YInO3 in No. 185 | DFT (PBEsol) | high-frequency dielectric constant: 4.49
Ca4PrO(BO3)3 in No. 8 | DFT (LDA) | high-frequency dielectric constant: 3.32
double perovskite Ba2GdNbO6 in No. 87, on the r2SCAN+rVV10 structure | hybrid DFT (HSE06) (remark: on the structure from r²SCAN+rVV10) | high-frequency dielectric constant: 4.28
orthorhombic LaGaO3 in Pnma | RPBE | high-frequency dielectric constant: 5.07
weissbergite (TlSbS2) in No. 2, on the r2SCAN+rVV10 structure | r2SCAN+rVV10 with independent particles and G0W0's gap | high-frequency dielectric constant: 8.84 [measured: electronic permittivity 10.732 (300 K, refractive index dispersion)]
BaHo2ZnO5 in No. 62 | revPBE | high-frequency dielectric constant: 4.50
wurtzite BeO in No. 186 | PBE+D3 | high-frequency dielectric constant: 3.09 [measured: electronic permittivity 2.95 (square of refractive index)]
monoclinic Nd2Ti2O7 in No. 4 | revPBE | high-frequency dielectric constant: 5.32